Calculated properties

- Ba2MgZn4Sn3 (space group P-4m2): r2SCAN CIELAB lightness L* 79, a* value -1, CIE b* 0.00, chroma (C*_ab) 1
- tetragonal Tb2CoGa8 (space group P4/mmm, no. 123): r2SCAN CIELAB lightness L* 83, a* value 1, CIE b* 2, chroma (C*_ab) 2
- tetragonal TiNbRhIr (space group I-4m2, no. 119): r2SCAN CIELAB lightness L* 81, a* value -2, CIE b* -1, chroma (C*_ab) 2
- tetragonal HfTaRu2 (space group P4/mmm, no. 123): r2SCAN CIELAB lightness L* 75, a* value -4, CIE b* -4, chroma (C*_ab) 5
- tetragonal TaNbWMn (space group P4mm, no. 99): r2SCAN CIELAB lightness L* 79, a* value 1, CIE b* -1, chroma (C*_ab) 2
- Y4PdIn12 (space group Im-3m): r2SCAN CIELAB lightness L* 86, a* value -1, CIE b* 2, chroma (C*_ab) 3
- orthorhombic Ag2SbAsS4 (space group Imma, no. 74): r2SCAN CIELAB lightness L* 80, a* value 0.00, CIE b* -1, chroma (C*_ab) 1
- tetragonal Ni2PtZn (space group I-4m2, no. 119): r2SCAN CIELAB lightness L* 85, a* value -2, CIE b* 4, chroma (C*_ab) 4